First-principles data

Crystal & Functional & d(N–Si) in the adsorbate [Å] & d(Si–I) in the adsorbate [Å] \\
\hline
SiIN(C(CH3)(NCH3))(CH3) on the NiSi(010) surface terminated by both Ni and Si (axes b < a < c) & rev-vdW-DF2 & 1.76 & 2.55 \\